DFT results

* AlZn2Y2 (P4/mbm, no. 127): DFT-r2SCAN (remark: metallic, and in good metals electrons carry most of the heat) bulk over shear modulus 1.78, longitudinal sound speed 4.81 km/s, transverse sound speed 2.73 km/s, mean sound speed 3.03 km/s, Debye temperature 324 K, minimum lattice thermal conductivity 0.74 W/(m K)
* Au2PtPdBa6 (R3, no. 146): DFT-r2SCAN (remark: metallic, and in good metals electrons carry most of the heat) bulk over shear modulus 2.44, longitudinal sound speed 2.46 km/s, transverse sound speed 1.27 km/s, mean sound speed 1.42 km/s, Debye temperature 122 K, minimum lattice thermal conductivity 0.23 W/(m K)
* RuNiSrB2 (I-4m2, no. 119): DFT-r2SCAN (remark: metallic, and in good metals electrons carry most of the heat) bulk over shear modulus 1.58, longitudinal sound speed 5.60 km/s, transverse sound speed 3.28 km/s, mean sound speed 3.64 km/s, Debye temperature 439 K, minimum lattice thermal conductivity 1.1 W/(m K)
* α-bismuth stannate (Cc, no. 9): DFT-r2SCAN bulk over shear modulus 1.92, longitudinal sound speed 4.91 km/s, transverse sound speed 2.72 km/s, mean sound speed 3.03 km/s, Debye temperature 374 K, minimum lattice thermal conductivity 0.99 W/(m K)